Computed values

formula & case & theory & remark & result \\
\hline
an isolated pair of neutral P and Bi atoms & lowest electronic state found, relative to the separate atoms & scalar-relativistic r2SCAN & not checked against measurements; lacks spin-orbit coupling, which matters here & interaction potential at an internuclear distance of 1.6 Å 10.69 eV; interaction potential at an internuclear distance of 1.8 Å 1.894 eV; interaction potential at an internuclear distance of 2 Å -1.821 eV; interaction potential at an internuclear distance of 2.2 Å -2.966 eV \\
isolated neutral Na–Ti diatomic system & lowest state found, E(AB) − E(A) − E(B) & scalar-relativistic CCSD(T) & not checked against measurements; less sure, as one determinant describes the pair poorly & interaction potential at an internuclear distance of 1.8 Å 2.895 eV; interaction potential at an internuclear distance of 2 Å 1.557 eV; interaction potential at an internuclear distance of 2.2 Å 0.794 eV; interaction potential at an internuclear distance of 2.4 Å 0.346 eV; interaction potential at an internuclear distance of 2.6 Å 0.110 eV \\
isolated neutral S–Rb diatomic system & lowest state found, E(AB) − E(A) − E(B) & scalar-relativistic LDA & not checked against measurements & interaction potential at an internuclear distance of 0.5 Å 1169.8 eV; interaction potential at an internuclear distance of 0.6 Å 658.5 eV; interaction potential at an internuclear distance of 0.7 Å 405.7 eV; interaction potential at an internuclear distance of 0.8 Å 266.4 eV; interaction potential at an internuclear distance of 0.9 Å 178.5 eV; interaction potential at an internuclear distance of 1 Å 119.0 eV \\
isolated neutral H–P diatomic system & lowest state found, E(AB) − E(A) − E(B) & scalar-relativistic Hartree-Fock & not checked against measurements & interaction potential at an internuclear distance of 0.05 Å 3138.6 eV; interaction potential at an internuclear distance of 0.07 Å 2021.1 eV; interaction potential at an internuclear distance of 0.1 Å 1218.8 eV; interaction potential at an internuclear distance of 0.125 Å 862.8 eV; interaction potential at an internuclear distance of 0.15 Å 638.1 eV; interaction potential at an internuclear distance of 0.2 Å 383.6 eV \\
an isolated pair of neutral Ca and I atoms & lowest electronic state found, relative to the separate atoms & scalar-relativistic ωB97M-V & not checked against measurements & interaction potential at an internuclear distance of 0.6 Å 1046.4 eV; interaction potential at an internuclear distance of 0.7 Å 626.8 eV; interaction potential at an internuclear distance of 0.8 Å 402.7 eV; interaction potential at an internuclear distance of 0.9 Å 270.9 eV; interaction potential at an internuclear distance of 1 Å 187.3 eV; interaction potential at an internuclear distance of 1.1 Å 130.3 eV \\
an isolated pair of neutral F and Br atoms & lowest electronic state found, relative to the separate atoms & scalar-relativistic MP2 & not checked against measurements & interaction potential at an internuclear distance of 1 Å 40.36 eV; interaction potential at an internuclear distance of 1.1 Å 21.49 eV; interaction potential at an internuclear distance of 1.2 Å 10.52 eV; interaction potential at an internuclear distance of 1.3 Å 4.158 eV; interaction potential at an internuclear distance of 1.4 Å 0.527 eV; interaction potential at an internuclear distance of 1.5 Å -1.465 eV \\
isolated neutral Si–Zn diatomic system & lowest state found, E(AB) − E(A) − E(B) & scalar-relativistic ωB97M-V & not checked against measurements & interaction potential at an internuclear distance of 0.5 Å 820.0 eV; interaction potential at an internuclear distance of 0.6 Å 480.3 eV; interaction potential at an internuclear distance of 0.7 Å 278.8 eV; interaction potential at an internuclear distance of 0.8 Å 162.0 eV; interaction potential at an internuclear distance of 0.9 Å 97.81 eV; interaction potential at an internuclear distance of 1 Å 61.76 eV \\
isolated neutral Ga–I diatomic system & lowest state found, E(AB) − E(A) − E(B) & scalar-relativistic CCSD(T) & not checked against measurements & interaction potential at an internuclear distance of 2.2 Å -2.782 eV \\
an isolated pair of neutral Fe and Sr atoms & lowest electronic state found, relative to the separate atoms & scalar-relativistic Hartree-Fock & not checked against measurements & interaction potential at an internuclear distance of 2 Å 5.338 eV; interaction potential at an internuclear distance of 2.2 Å 3.559 eV; interaction potential at an internuclear distance of 2.4 Å 2.353 eV \\
an isolated pair of neutral Cu and Ta atoms & lowest electronic state found, relative to the separate atoms & scalar-relativistic CCSD(T) & not checked against measurements; lacks spin-orbit coupling, which matters here; less sure, as one determinant describes the pair poorly & interaction potential at an internuclear distance of 1 Å 142.4 eV; interaction potential at an internuclear distance of 1.1 Å 86.62 eV; interaction potential at an internuclear distance of 1.2 Å 52.99 eV; interaction potential at an internuclear distance of 1.3 Å 32.59 eV; interaction potential at an internuclear distance of 1.4 Å 20.15 eV \\
isolated neutral Tl–Bi diatomic system & lowest state found, E(AB) − E(A) − E(B) & scalar-relativistic MP2 & not checked against measurements & interaction potential at an internuclear distance of 1 Å 443.7 eV; interaction potential at an internuclear distance of 1.1 Å 283.3 eV \\
isolated system of two neutral thallium atoms & lowest state found, E(AB) − E(A) − E(B) & scalar-relativistic CCSD(T) & not checked against measurements; lacks spin-orbit coupling, which matters here & interaction potential at an internuclear distance of 1.2 Å 178.6 eV; interaction potential at an internuclear distance of 1.3 Å 117.5 eV; interaction potential at an internuclear distance of 1.4 Å 76.63 eV; interaction potential at an internuclear distance of 1.5 Å 49.91 eV; interaction potential at an internuclear distance of 1.6 Å 32.45 eV; interaction potential at an internuclear distance of 1.8 Å 13.44 eV \\
an isolated pair of neutral Be and Kr atoms & lowest electronic state found, relative to the separate atoms & scalar-relativistic ωB97M-V & not checked against measurements & interaction potential at an internuclear distance of 0.1 Å 10008.6 eV; interaction potential at an internuclear distance of 0.125 Å 6931.8 eV; interaction potential at an internuclear distance of 0.15 Å 5011.0 eV; interaction potential at an internuclear distance of 0.2 Å 2874.4 eV; interaction potential at an internuclear distance of 0.25 Å 1826.0 eV; interaction potential at an internuclear distance of 0.3 Å 1254.6 eV \\
isolated neutral Mn–I diatomic system & lowest state found, E(AB) − E(A) − E(B) & scalar-relativistic r2SCAN & not checked against measurements & interaction potential at an internuclear distance of 1.3 Å 47.43 eV; interaction potential at an internuclear distance of 1.4 Å 30.99 eV; interaction potential at an internuclear distance of 1.5 Å 19.70 eV; interaction potential at an internuclear distance of 1.6 Å 12.15 eV; interaction potential at an internuclear distance of 1.8 Å 3.645 eV; interaction potential at an internuclear distance of 2 Å -0.139 eV \\
isolated neutral F–Sc diatomic system & lowest state found, E(AB) − E(A) − E(B) & scalar-relativistic ωB97M-V & not checked against measurements & interaction potential at an internuclear distance of 0.4 Å 865.6 eV; interaction potential at an internuclear distance of 0.45 Å 642.4 eV; interaction potential at an internuclear distance of 0.5 Å 472.9 eV; interaction potential at an internuclear distance of 0.6 Å 254.1 eV; interaction potential at an internuclear distance of 0.7 Å 140.3 eV; interaction potential at an internuclear distance of 0.8 Å 80.68 eV \\
isolated neutral Ca–Br diatomic system & lowest state found, E(AB) − E(A) − E(B) & scalar-relativistic ωB97M-V & not checked against measurements & interaction potential at an internuclear distance of 0.25 Å 7677.4 eV; interaction potential at an internuclear distance of 0.3 Å 5004.8 eV; interaction potential at an internuclear distance of 0.35 Å 3458.9 eV; interaction potential at an internuclear distance of 0.4 Å 2486.4 eV; interaction potential at an internuclear distance of 0.45 Å 1766.1 eV; interaction potential at an internuclear distance of 0.5 Å 1273.8 eV \\